First-principles data

formula; symmetry; functional; result; measured
AuLiScTl; F4̄3m, No. 216; DFT-PBEsol; "shear modulus (Hill average) 41.62 GPa; Young's modulus (Hill average) 107.9 GPa; elastic constant C11 111.3 GPa; elastic constant C12 76.62 GPa; elastic constant C44 73.75 GPa"; -
Cd₈SeTe₇; P4̄2m, No. 111; PET-MAD-S 1.6 (machine-learned potential); "shear modulus (Hill average) 12.43 GPa; Young's modulus (Hill average) 33.68 GPa; elastic constant C11 47.91 GPa; elastic constant C12 33.95 GPa; elastic constant C13 33.95 GPa; elastic constant C33 48.74 GPa"; -
CsMg2Cl5; C2; DFT-HSE06; "shear modulus (Hill average) 2.77 GPa; Young's modulus (Hill average) 7.06 GPa; highest zone-centre vibration of the computed cell 421.5 cm⁻¹; Poisson's ratio (Hill average) 0.275; longitudinal speed of sound in a polycrystal 2.037 km/s; transverse speed of sound in a polycrystal 1.134 km/s"; -
VPdGeSi; Pmn21; PET-OMat-S (machine-learned potential); "shear modulus (Hill average) 46.77 GPa; Young's modulus (Hill average) 124.8 GPa; Poisson's ratio (Hill average) 0.334; longitudinal speed of sound in a polycrystal 5.137 km/s; transverse speed of sound in a polycrystal 2.565 km/s; elastic Debye temperature 346.8 K"; -
CaYIrRh3; R3m; PET-OMAD-S (machine-learned potential); "shear modulus (Hill average) 67.60 GPa; Young's modulus (Hill average) 177.7 GPa; highest zone-centre vibration of the computed cell 262.4 cm⁻¹; energy of mixing from CaYIr4 and CaYRh4 in the F-43m structure -0.965 meV/atom; Poisson's ratio (Hill average) 0.314; longitudinal speed of sound in a polycrystal 4.961 km/s"; -
BaCaGe₄Ni₂Ru₂; C222, No. 21; MACE-MPA-0 (machine-learned potential); "shear modulus (Hill average) 33.82 GPa; Young's modulus (Hill average) 86.62 GPa; highest zone-centre vibration of the computed cell 234.8 cm⁻¹; energy of mixing from CaNiRuGe2 and BaNiRuGe2 in the I-4m2 structure 39.94 meV/atom; Poisson's ratio (Hill average) 0.281; longitudinal speed of sound in a polycrystal 4.035 km/s"; -
CNbV₂; Cmcm, No. 63; SevenNet-l3i5 (machine-learned potential); "shear modulus (Hill average) 70.27 GPa; Young's modulus (Hill average) 192.5 GPa; Poisson's ratio (Hill average) 0.369; longitudinal speed of sound in a polycrystal 6.801 km/s; transverse speed of sound in a polycrystal 3.094 km/s; elastic Debye temperature 457.4 K"; -
CHgN₂; I4̄2d, No. 122; DFT-PBEsol; "shear modulus (Hill average) 9.54 GPa; Young's modulus (Hill average) 25.71 GPa; elastic constant C11 23.25 GPa; elastic constant C12 16.35 GPa; elastic constant C13 22.01 GPa"; -
Al₃As₆B₂In; P3m1, No. 156; DFT-PBEsol; "shear modulus (Hill average) 38.83 GPa; Young's modulus (Hill average) 99.75 GPa; elastic constant C11 120.7 GPa; elastic constant C12 50.91 GPa; elastic constant C13 40.86 GPa; elastic constant C33 198.2 GPa"; -
AlGaSb₂; P2₁/m, No. 11; PET-MAD-S 1.6+D3(BJ) (machine-learned potential); "shear modulus (Hill average) 27.49 GPa; Young's modulus (Hill average) 70.57 GPa; Poisson's ratio (Hill average) 0.284; Vickers hardness (empirical estimate) 4.150 GPa; longitudinal speed of sound in a polycrystal 4.319 km/s; transverse speed of sound in a polycrystal 2.373 km/s"; Al0.5Ga0.5Sb (alloy, F-43m): Knoop hardness = 335 kgf/mm², or 3.29 GPa (polycrystal)
AlB₈Mg₃; P6/mmm, No. 191; MACE-MPA-0 (machine-learned potential); "shear modulus (Hill average) 109.1 GPa; Young's modulus (Hill average) 273.5 GPa; elastic constant C11 412.5 GPa; elastic constant C12 107.5 GPa; elastic constant C13 61.46 GPa; elastic constant C33 384.9 GPa"; -
FLi₂O₂Rh; P3̄m1, No. 164; SOGGA11; "shear modulus (Hill average) 50.54 GPa; Young's modulus (Hill average) 132.3 GPa; elastic constant C11 215.7 GPa; elastic constant C12 103.9 GPa; elastic constant C13 62.95 GPa"; -